Calculated properties

## zinc-blende indium arsenide, Zr-for-In substitution (Zr_{In}), q = +1
HSE06 results
Zr-As bond length (4 nearest As atoms): 2.62 angstrom
Zr–As stretching force constant for the 4 nearest As neighbors: 6.9 eV/Å²